First-principles data

When Ta incorporated on the Be sublattice in wurtzite BeO (with the pure elements as reservoirs) is calculated with HSE (remark: a hybrid suits this metal reservoir poorly; not checked against measurements), the defect formation energy at mid-gap is 7.85 eV, the thermodynamically stable charge state at E$_{F}$ = E$_{VBM}$ + E$_{g}$/2 is 1 e, the formation energy (charge +3, Fermi level at VBM) is -4.54 eV, the formation energy (charge +2, Fermi level at VBM) is -1.30 eV, the formation energy (charge +1, Fermi level at VBM) is 3.07 eV and the formation energy (charge 0, Fermi level at VBM) is 9.77 eV. When the etch step *Pt + *O → PtO(g) (the Pt is an adatom, and takes O from the terrace) on Pt(111) with 0.9 O/nm² on the terrace (1.07 nm² cell) is calculated with r²SCAN+rVV10 (remark: not checked against measurements; its electronic state is in doubt), the ΔE$_{reaction}$ (product adsorbed, most stable form found) is -0.05 eV. We ran transition-state theory on ωB97M-V with Lindemann falloff on the gas-phase reaction Co(Me-amd)2 → CoH(Me-amd) + CH3NC(CH3)NCH2 (Me-amd: N,N'-dimethylacetamidinate) (remark: this method missed its lab check on main-group rates; the saddle lies below the separated products; a ground state's spin is unsure; a bond opens before this saddle, over an unknown barrier) and found that its log k upper limit (base 10, k in s⁻¹) at 300 °C and 100 Pa N$_{2}$ is -3.9. We ran r²SCAN+rVV10 on the band of the rock of CH3 bonded to C (the 2nd highest in wavenumber of 4 such; 3 modes per cell) at the reacting site after the step N-H* + Hf(NEtMe)4 → N-Hf(NEtMe)3* + HNEtMe on alpha-cristobalite SiO$_{2}$ (101) surface carrying 4.9 × 10¹⁴ NH$_{2}$/cm² (1.6 nm² cell) (remark: not checked against measurements; one of several forms of this termination; the product may have lower forms) and found that its IR intensity per cell from the dynamic dipole normal to the surface is 6.6 km/mol. When Mo incorporated on the Zr sublattice in monoclinic O$_{2}$Zr [P2$_{1}$/c] (net spin 2 μB at charge 0 and 3 μB at charge -1) is calculated with r²SCAN (remark: from an extrapolated curve; such barriers missed their lab check, and real ones can be far lower), the classical electron capture barrier at charge 0 from the configuration coordinate diagram is 0.02 eV and the Marcus barrier for electron capture in charge state 0 is 0.02 eV. When the second transition state in the aqueous cleavage of the Si-N bond of Si(NHSiH3)3-NH2 (a cluster model of silicon nitride) by water (helped by H2PO4⁻) (3 further explicit waters, etchant at 1 mol/L, associative path; at this point: Si-N breaks) is calculated with B3LYP-D4/C-PCM, the Si–N distance to the leaving group is 2.545 Å and the imaginary frequency (absolute value) is 104 cm^-1. When the reaction Si-CH3 + H2O → Si-OH + CH4 of one molecule with one Si-CH3 bond in amorphous carbon-doped silicon oxide (SiCOH) with a methyl/Si molar ratio of one third (represented by Si$_{30}$C$_{10}$O$_{55}$H$_{30}$) (at one 1.83 Å bond picked as typical, with the attacked Si bonded to O at 1.61, O at 1.62, O at 1.64 and C at 1.83 Å, and the leaving C to 3 H and 1 Si at angles of 110°, 111° and 112° to the bond) is calculated with transition-state theory on r²SCAN+rVV10 (remark: not checked against measurements; the glass is a bond-switching model; no tunnelling or back reaction), the base-10 logarithm of the ZPE-inclusive rate prefactor in s⁻¹ at 900 °C is 12.6. We ran r²SCAN on Hf incorporated on the C sublattice in 3C-CSi [F$\bar{4}$3m] and found that its Bader charge of the Hf atom in charge state +4 is 1.57 e, its Bader charge of the Hf atom in charge state +3 is 1.45 e, its Bader charge of the Hf atom in charge state +2 is 1.40 e, its Bader charge of the Hf atom in charge state +1 is 1.20 e and its Bader charge of the Hf atom in charge state 0 is 1.02 e. When the initial uptake of MoF6 with no inhibitor on bare Ru(0001) versus amorphous Si3N4 with 4.3 NH2 and 4.3 NH per nm² (precursor at 10 Pa) is calculated with transition-state theory on optB88-vdW//r²SCAN+rVV10 (no better than guessing on published processes) (remark: r2SCAN+rVV10 missed its lab check on sticking probabilities; first steps on ideal surfaces, not a film's selectivity; one patch of a glass that a learned potential made; the limits are for a further step that takes 1 s or no time; the slab has a lower form; this approach missed its lab check on selectivity), the lower limit of log10 r$_{uptake}$(Ru(0001)) − log10 r$_{uptake}$(Si$_{3}$N$_{4}$) at 400 °C is 0.4, the lower limit of log10 r$_{uptake}$(Ru(0001)) − log10 r$_{uptake}$(Si$_{3}$N$_{4}$) at 550 °C is -2.7, the upper limit of the log10 uptake-rate ratio Ru(0001)/Si$_{3}$N$_{4}$ at 400 °C is 1.8 and the upper limit of the log10 uptake-rate ratio Ru(0001)/Si$_{3}$N$_{4}$ at 550 °C is 2.4. We ran ωB97M-V//ωB97X-D3(BJ) on gaseous CF3CH2 (name: 2,2,2-trifluoroethyl radical) and found that its contribution of carbon 2p atomic orbitals to the molecular orbital holding the excess electron in the relaxed anion is 85 %, its contribution of fluorine 2p atomic orbitals to the molecular orbital holding the excess electron in the relaxed anion is 8 %, its contribution of carbon 2s atomic orbitals to the molecular orbital holding the excess electron in the relaxed anion is 5 % and its RMS radius of the excess-electron orbital in the relaxed anion is 1.4 Å. We ran r²SCAN+rVV10 on the (0001) surface of AlN, three quarters of its topmost aluminum atoms capped by NH$_{2}$ and the remainder by NH$_{3}$, after exchanging 6.0 NH$_{2}$ per square nanometer for bromine (1.00 nm² cell) (remark: a rebuilt layer, which a real surface needn't reach; the polar slab has an unscreened field) and found that its valence band maximum of the slab's upper half relative to vacuum is -6.12 eV and its local LUMO energy in the slab's upper half (vacuum level as zero) is -2.11 eV. We ran rev-vdW-DF2//r²SCAN+rVV10 on the reaction [C4H12NSi]* + Hf(NMe2)4 → NMe2* + [C4H12NSi]Hf(NMe2)3* (Hf(NMe2)4 = tetrakis(dimethylamido)hafnium) at a full inhibitor layer of bis(dimethylamino)dimethylsilane (bound by SiMe2(NMe2)2 → SiC4H12N* + C2H6N*; 1.3 per nm²) on bare C54-TiSi$_{2}$(001) slab (1.57 nm² cell) (remark: not checked against measurements; from a constrained structure, not a true saddle; other bonds change too; the slab has a lower form) and found that its apparent barrier (transition state vs. separated reactants) is 3.09 eV and its E$_{a}$ from the adsorbed state is 3.70 eV. We ran LDA on r²SCAN+rVV10 geometries on a free-standing Hf$_{0.5}$Zr$_{0.5}$O$_{2}$ slab (parent phase: monoclinic P21/c, orientation: ($\bar{1}$01), cation layers: 8) (Hf and Zr in alternate planes, bare) (remark: not checked against measurements) and found that its specific surface energy (mean of both faces) is 1.6 J/m^2, its energy with respect to the bulk monoclinic (P21/c) phase is 431.4 meV per cation and its magnitude of the vacuum-level offset between the two faces is 0.00 eV. When a nitrogen–boron divacancy (v$_{\mathrm{N}}$–v$_{\mathrm{B}}$) in hexagonal BN (at the measured lattice, charge -1, spin 1/2, about C2v symmetry, nucleus: N with 3 B at 1.44 to 1.50 Å, 2.48 Å from the atom with the most spin, mean of 2 alike) is calculated with HSE, the p-projected spin magnetization within the atom's PAW sphere is 0.015 electrons. When orthorhombic Ge$_{4}$Lu$_{3}$ [Cmcm] (r2SCAN structure, axes a < b < c) is calculated with r²SCAN + Boltzmann transport with a constant mean free path (remark: this method missed its lab check), the apparent carrier concentration from the magnitude of the mean Hall coefficient at 295 K is 1.05 ×10²² cm⁻³ and the μ$_{H}$(295 K) per nm of mean free path is 2.23 cm²/Vs. We ran rev-vdW-DF2 on an ordered monolayer of the carboxylic acid C13H10O2 (R-COOH → RCOO* + ½ H2, R = biphenyl-4-yl) on adsorbate-free W(110) surface (3.54 molecules per nm², 1 per cell) (remark: not checked against measurements) and found that its work function of the surface without the monolayer is 5.06 eV. We ran RPBE//rev-vdW-DF2 on O$_{2}$ adsorbed on the Ru(10$\bar{1}$1) surface (remark: the same calculation in rev-vdW-DF2 missed its lab check on binding energies; some starts fell apart, so it may be short-lived) and found that its adsorption Gibbs free energy ΔG$_{ads}$(T, p) at T = 200 °C and p = 10 Pa, harmonic approximation is -0.59 eV, its adsorption Gibbs free energy ΔG$_{ads}$(T, p) at T = 300 °C and p = 10 Pa, harmonic approximation is -0.35 eV and its adsorption Gibbs free energy ΔG$_{ads}$(T, p) at T = 400 °C and p = 10 Pa, harmonic approximation is -0.11 eV. When Hf on Sn's site in rutile SnO2 [P42/mnm] (neutral, averaged over directions) is calculated with r²SCAN + T-matrix and Boltzmann transport (remark: this method missed its lab check), the κ$_{L}$ at 300 K with 1 × 10¹⁷ defects/cm³ is 47.1 W/(m·K), the k$_{L}$ (300 K, defect conc. 1e18 cm⁻³) is 47.0 W/(m·K), the lattice heat conductivity for 1 × 10¹⁹ defects per cubic centimeter at 300 K is 45.8 W/(m·K), the κ$_{latt}$(300 K) at a defect concentration of 1×10²⁰ cm⁻³ is 38.4 W/(m·K) and the 300 K lattice thermal conductivity at a defect density of 1E21 cm-3 is 22.3 W/(m·K). We ran harmonic transition-state theory on optB88-vdW//rev-vdW-DF2 on the reaction SiCl2SiCl3* → SiCl3* + SiCl2* on Si-terminated tetragonal MoSi2(112) precovered with 7.3 N per nm² (1.24 nm² cell) (remark: the same calculation in rev-vdW-DF2 missed its lab check on clean surfaces' barriers; the surface itself rearranges; the layer rearranges into a lower form than its reference; the layer has a lower arrangement that the search missed; may include a further rebuilding of the surface; a lower path, on which other bonds change too, may exist) and found that its log10 k$_{b}$ (s⁻¹ per site, unit coverages) at 300 °C is -0.9. When phosphorus atom replacing indium in a free-standing InSe monolayer is calculated with r²SCAN+rVV10 (remark: not checked against measurements), the formation energy when neutral (from black P and solid In) is 2.46 eV. We ran PBEsol on HSE06 geometries on interstitial C (charge 0; 2.4 Å into the 4H-SiC from the interface at the C face (000-1) of 4H-SiC; nearest its centre are C at 0.0 Å, C at 1.4 Å and C at 1.5 Å) in a stack of 4H-SiC with SiO$_{2}$ films on its polar faces (remark: atoms' shifts narrowly missed their lab check; one small model of the interface) and found that its initial-state C 1s BE with the defect minus that without it, for one atom 1.4 Å from the defect center is 0.56 eV, its initial-state C 1s BE with the defect minus that without it, for one atom 1.5 Å from the defect center is -1.22 eV, its initial-state Si 2p BE with the defect minus that without it, for one atom 1.9 Å from the defect center is 0.12 eV, its initial-state Si 2p BE with the defect minus that without it, for one atom 2.2 Å from the defect center is 0.58 eV, its initial-state Si 2p BE with the defect minus that without it, for one atom 2.5 Å from the defect center is -0.06 eV and its initial-state C 1s BE with the defect minus that without it, for one atom 2.5 Å from the defect center is -0.34 eV. We ran rev-vdW-DF2//r²SCAN+rVV10 on an inhibitor layer of pinacolborane (bound by HBpin + H* → BC6H12O2* + H2) on a-HfO$_{2}$ with a surface OH coverage of 6.7 per nm² (1.19 nm² cell) (remark: r2SCAN+rVV10 missed its lab check on layers' densities and losses; one patch of a glass that a learned potential made; sensitive to the site; the full layer is bonded otherwise than a lone molecule) and found that its coverage at saturation, defined by site exhaustion or by further molecules gaining over 1.1 eV less than the first is 3.3 molecules per nm². We ran scalar-relativistic Hartree-Fock on an isolated pair of neutral As and Sr atoms (lowest electronic state found, relative to the separate atoms) (remark: not checked against measurements) and found that its interaction energy ΔE$_{int}$ at 0.3 Å is 8059.5 eV, its interaction energy ΔE$_{int}$ at 0.35 Å is 5448.2 eV, its interaction energy ΔE$_{int}$ at 0.4 Å is 3789.3 eV, its interaction energy ΔE$_{int}$ at 0.45 Å is 2705.2 eV, its interaction energy ΔE$_{int}$ at 0.5 Å is 2000.8 eV and its interaction energy ΔE$_{int}$ at 0.6 Å is 1110.2 eV. We ran harmonic transition-state theory on RPBE//rev-vdW-DF2 on the reaction Co(Me-amd)* → Co(CH3NC(CH3)NCH2)* + H* on Co/Si-terminated CoSi(100) (Me-amd: N,N'-dimethylacetamidinate) (remark: the barrier may be too low, as DFT didn't follow the whole path) and found that its log₁₀ of the forward rate constant k$_{f}$ (s⁻¹) at 200 °C is 9.4, its log₁₀ of the forward rate constant k$_{f}$ (s⁻¹) at 300 °C is 10.2 and its log₁₀ of the forward rate constant k$_{f}$ (s⁻¹) at 400 °C is 10.8. We ran transition-state theory on HSE06-D3(BJ)//r²SCAN+rVV10 on the reaction Mo(CO)6 → Mo(CO)5* + CO at a full inhibitor layer of acetic acid (bound by AcOH + OH* → C2H3O2* + H2O; 5.4 per nm²) on a-Al$_{2}$O$_{3}$ with a surface OH coverage of 7.2 per nm² (1.11 nm² cell, gas at 10 Pa) (remark: not checked against measurements; a surface atom is drawn up, over an unknown barrier; an unconfirmed saddle; one patch of a glass that a learned potential made; the reference layer relaxed to a lower form; the slab has a lower form; with estimated vibrations) and found that its log10 of the net turnover frequency in s⁻¹ at 150 °C, neglecting competing reactions is -28.0, its log10 of the net turnover frequency in s⁻¹ at 250 °C, neglecting competing reactions is -22.6 and its log10 of the net turnover frequency in s⁻¹ at 350 °C, neglecting competing reactions is -18.8. When ZrO$_{2}$:Nd (Pca2₁, 6.25% cation-site substitution, 1.56% of O sites vacant for charge balance) ((111) film at 0% biaxial strain, one quasi-random Zr30Nd2O63 cell, single domain, axis 1 the long one and 3 along the polarization as counted from fluorite) is calculated with LDA (remark: not checked against measurements), the substrate-clamped piezoelectric constant d$_{33}$,f in the out-of-plane direction is -2.15 pm/V. When oxygen vacancy in amorphous mixed In–Zn oxide, metal ratio In:Zn = 5:1 (174-atom sample no. 3) is calculated with HISS + transition-state theory with r²SCAN prefactors (remark: a learned potential made the glass; not checked against measurements; corrected for the glass's own relaxation), the log D (base 10, D in cm²/s) for the +2 charge state at 100 °C is -22.0, the log D (base 10, D in cm²/s) for the +2 charge state at 200 °C is -17.4, the log D (base 10, D in cm²/s) for the +2 charge state at 300 °C is -14.4 and the log D (base 10, D in cm²/s) for the +2 charge state at 400 °C is -12.3. We ran B2GP-PLYP-D3(BJ)//ωB97X-D3(BJ) on the gas-phase ion-pair formation e⁻ + ZrCl3Br → ZrCl2Br⁺ + Cl⁻ + e⁻ (remark: not checked against measurements) and found that its thermochemical reaction threshold ΔE(0 K) is 9.17 eV. We ran DD-PBE0 on r²SCAN+rVV10 geometries on rutile-type TiO$_{2}$ ((001) film strained 50% of the way to the lattice of MoO2, space group I-4) (remark: not checked against measurements) and found that its calculated electronic band gap is 3.2 eV. We ran ωB97M-V//ωB97X-D3(BJ) on gaseous CHF2CH2CF2 (remark: not checked against measurements) and found that its first adiabatic ionization energy is 7.88 eV. When gaseous ZrMeF2 (name: difluoro(methyl)zirconium) is calculated with binary-encounter-Bethe (BEB) theory on Hartree-Fock orbitals with an ωB97M-V threshold (remark: not checked against measurements; Hartree-Fock's electronic state may differ from DFT's), the total cross section for ionization by electron impact at 50 eV is 8.01 Å², the total cross section for ionization by electron impact at 70 eV is 8.79 Å², the total cross section for ionization by electron impact at 100 eV is 8.88 Å², the total cross section for ionization by electron impact at 200 eV is 7.50 Å², the total cross section for ionization by electron impact at 500 eV is 4.66 Å² and the total cross section for ionization by electron impact at 1000 eV is 2.90 Å². When Mo at the Rh Σ3 (112)[1$\bar{1}$0] symmetric tilt GB (fcc) (one solute atom per 0.71 nm²) is calculated with RPBE (remark: the same calculation in r2SCAN missed its lab check), the solute segregation energy to the lowest-energy site from a substitutional site in bulk Rh (negative if bound) is 0.05 eV.